crystal, case, method, remark, result
a-InGaZnO4, "O atom (bonded to 2 In and 1 Zn at 1.91 to 2.10 Å), pristine, quenched model 6", r2SCAN with semicore states, such values missed their lab check; a learned potential made the glass, quadrupole coupling C_Q of ¹⁷O 5.43 MHz
amorphous Ga2O3, "O atom (bonded to 3 Ga; 2.56 Å from the defect) at an O vacancy holding one H (charge +1; as H on metal; the missing O was bonded to 3 Ga; nearest metals Ga at 1.7 Å, Ga at 1.9 Å, Ga at 2.1 Å, Ga at 3.3 Å and Ga at 3.4 Å)", DFT-r2SCAN, such values missed their lab check; a learned potential made the glass, quadrupole coupling C_Q of ¹⁷O 5.58 MHz; field-gradient asymmetry η 0.23
non-crystalline In-Zn oxide of metal composition In:Zn = 5:1, "O atom (bonded to 3 In; 3.50 Å from the defect) at an O vacancy holding one H (charge +1; as H on metal; the missing O was bonded to 3 In and 1 Zn; nearest metals In at 2.0 Å, Zn at 2.5 Å, In at 2.6 Å, In at 2.8 Å and In at 3.0 Å)", DFT-r2SCAN, such values missed their lab check; a learned potential made the glass, quadrupole coupling C_Q of ¹⁷O 4.05 MHz; field-gradient asymmetry η 0.76
amorphous InGaZnO_x (In/Ga/Zn molar ratio 3/1/2), "O atom (bonded to 3 In; 2.97 Å from the defect) at an O vacancy (charge +2; the missing O was bonded to 3 In and 1 Zn; nearest metals Zn at 1.9 Å, In at 1.9 Å, In at 2.6 Å, In at 2.9 Å and In at 3.0 Å)", LAK on r2SCAN geometries, such values missed their lab check; a learned potential made the glass, quadrupole coupling C_Q of ¹⁷O 5.19 MHz
non-crystalline In-Ga oxide of metal composition In:Ga = 1:2, "O atom (bonded to 1 In and 2 Ga at 1.88 to 2.06 Å), pristine, quenched model 1", DFT-r2SCAN, such values missed their lab check; a learned potential made the glass, quadrupole coupling C_Q of ¹⁷O 4.15 MHz; field-gradient asymmetry η 0.72
amorphous InGaZnO_x (In/Ga/Zn molar ratio 2/1/2), "O atom (bonded to 2 In, 1 Ga and 1 Zn; 3.56 Å from the defect) at an O vacancy (charge +2; the missing O was bonded to 2 In and 2 Zn; nearest metals In at 2.4 Å, Zn at 2.7 Å, In at 2.8 Å, Zn at 3.2 Å and In at 3.6 Å)", LAK on r2SCAN geometries, such values missed their lab check; a learned potential made the glass; includes a lasting rearrangement of the glass, quadrupole coupling C_Q of ¹⁷O 1.60 MHz
amorphous In-Ga-Zn oxide (In:Ga:Zn = 4:1:1), "O atom (bonded to 4 In; 2.94 Å from the defect) at an O vacancy holding two H (charge +2; as one H on metal and a hydroxyl; the missing O was bonded to 3 In and 1 Zn; nearest metals Zn at 1.9 Å, In at 2.1 Å, In at 2.2 Å, In at 2.4 Å and In at 3.6 Å)", DFT-r2SCAN, such values missed their lab check; a learned potential made the glass, quadrupole coupling C_Q of ¹⁷O 1.86 MHz; field-gradient asymmetry η 0.45
amorphous In-Ga-Zn oxide (In:Ga:Zn = 10:1:1), "O atom (bonded to 2 In and 1 Ga; 3.04 Å from the defect) at interstitial H (charge +1; as a hydroxyl; nearest metals In at 2.5 Å, In at 2.6 Å, In at 2.8 Å, In at 2.9 Å and In at 2.9 Å)", DFT-r2SCAN, such values missed their lab check; a learned potential made the glass; the structure isn't a minimum in HSE06; includes a lasting rearrangement of the glass, quadrupole coupling C_Q of ¹⁷O 3.69 MHz; field-gradient asymmetry η 0.57
amorphous InGaZnO_x (In/Ga/Zn molar ratio 3/1/1), "O atom (bonded to 4 In at 2.17 to 2.40 Å), pristine, quenched model 3", LAK on r2SCAN geometries, such values missed their lab check; a learned potential made the glass, quadrupole coupling C_Q of ¹⁷O 2.76 MHz
amorphous InGaZnO_x (In/Ga/Zn molar ratio 5/1/6), "O atom (bonded to 2 In and 2 Zn at 2.06 to 2.28 Å), pristine, quenched model 3", r2SCAN with semicore states, such values missed their lab check; a learned potential made the glass, quadrupole coupling C_Q of ¹⁷O -2.45 MHz
amorphous Ga-Zn oxide (Ga:Zn = 1:2), "O atom (bonded to 1 Ga and 2 Zn at 1.82 to 1.94 Å), defect-free, quenched sample 1", LAK on r2SCAN geometries, "such values missed their lab check; a learned potential made the glass; the sign means little, as η is near 1", quadrupole coupling C_Q of ¹⁷O -4.60 MHz
amorphous In-Ga-Zn oxide (In:Ga:Zn = 4:2:3), "O atom (bonded to 2 In and 1 Zn at 2.06 to 2.14 Å), defect-free, quenched sample 2", HSE06 on r2SCAN geometries, such values missed their lab check; a learned potential made the glass, quadrupole coupling C_Q of ¹⁷O 4.92 MHz
amorphous InGaZnO_x (In/Ga/Zn molar ratio 2/1/3), "O atom (bonded to 2 In and 2 Zn; 2.96 Å from the defect) at an O vacancy holding two H (charge 0; as two H on metals; the missing O was bonded to 1 In, 1 Ga and 2 Zn; nearest metals Ga at 1.9 Å, Zn at 2.1 Å, Zn at 2.1 Å, In at 2.4 Å and Zn at 3.3 Å)", LAK on r2SCAN geometries, such values missed their lab check; a learned potential made the glass, quadrupole coupling C_Q of ¹⁷O 5.19 MHz
amorphous InGaZnO_x (In/Ga/Zn molar ratio 1/1/2), "O atom (bonded to 2 In, 1 Ga and 1 Zn at 1.94 to 2.23 Å), pristine, quenched model 2", DFT-r2SCAN, such values missed their lab check; a learned potential made the glass, quadrupole coupling C_Q of ¹⁷O 3.10 MHz; field-gradient asymmetry η 0.75
amorphous InGaZnO_x (In/Ga/Zn molar ratio 1/1/4), "O atom (bonded to 1 Ga and 3 Zn at 1.85 to 2.10 Å) (the higher in coupling of 2 such), pristine, quenched model 1", HSE06 on r2SCAN geometries, such values missed their lab check; a learned potential made the glass, quadrupole coupling C_Q of ¹⁷O 2.42 MHz
amorphous InGaZnO_x (In/Ga/Zn molar ratio 2/1/1), "O atom (bonded to 3 In and 1 Ga; to 4 In without the defect; 2.51 Å from the defect) at interstitial H (charge -1; as a hydroxyl; nearest metals In at 2.5 Å, In at 2.7 Å, Zn at 2.7 Å, In at 2.8 Å and Ga at 3.0 Å)", LAK on r2SCAN geometries, "such values missed their lab check; a learned potential made the glass; metals trap two of the electrons, and in HSE06 such forms are almost never as stable as charge +1; includes a lasting rearrangement of the glass", quadrupole coupling C_Q of ¹⁷O 1.22 MHz